Formula	Case	Functional	Remark	Result
CaTiO3 (perovskite, 8 f.u. cell, 4 Zr in place of Ti)	a single unstressed quasi-random cell	r2SCAN+rVV10	not checked against measurements	energy with respect to 0.5 CaTiO3 + 0.5 CaZrO3 in their perovskite phases 91.4 meV per formula unit
CH3NC(CH3)NC/Ru(10-15) adsorption system	-	optB88-vdW//rev-vdW-DF2	the same calculation in rev-vdW-DF2 missed its lab check	formation energy (gas-phase references: CH4, NH3, H2) 3.16 eV